Calculated properties

a 4-atom Ir cluster on bare α-Al2O3(0001), lowest form found, unreacted with the surface by GGA-PBEsol (remark: the same calculation in r2SCAN+rVV10 missed its lab check; the flat form isn't level) => binding energy per atom against isolated adatoms (positive if bound) 2.78 eV, energy to detach one atom as an isolated adatom 4.13 eV, energy per atom relative to the bulk metal 3.08 eV, binding energy per atom against free atoms (positive if bound) 5.30 eV, energy to split into adsorbed clusters of 2 and 2 atoms 4.04 eV
a 3-atom Pt cluster on Si(111), with one H on each top Si atom, lowest form found, including any reaction with the surface by r2SCAN+rVV10 (remark: this method missed its lab check; it reacts with the surface, and a lower structure may well be missing) => binding energy per atom against isolated adatoms (positive if bound) 0.51 eV, energy per atom relative to the bulk metal 0.96 eV, binding energy per atom against free atoms (positive if bound) 5.15 eV
supported Al cluster of 2 atoms on α-SiO$_{2}$(101) (cristobalite) with 4.9 single SiOH/nm², lowest-lying isomer found, unreacted with the support by rev-vdW-DF2 (remark: the same calculation in r2SCAN+rVV10 missed its lab check) => binding energy per atom against isolated adatoms (positive if bound) 0.47 eV, energy to detach one atom as an isolated adatom 0.93 eV, energy per atom relative to the bulk metal 2.18 eV, binding energy per atom against free atoms (positive if bound) 1.16 eV
cluster of 3 indium atoms on the ruthenium (0001) surface with a quarter monolayer of oxygen ordered (2×2) in hcp hollow sites, lowest-lying isomer found, unreacted with the support by r2SCAN+rVV10 (remark: this method missed its lab check; the slab's magnetism may be an artefact) => binding energy per atom against isolated adatoms (positive if bound) 0.11 eV, energy to detach one atom as an isolated adatom 0.15 eV, binding energy per atom against free atoms (positive if bound) 3.24 eV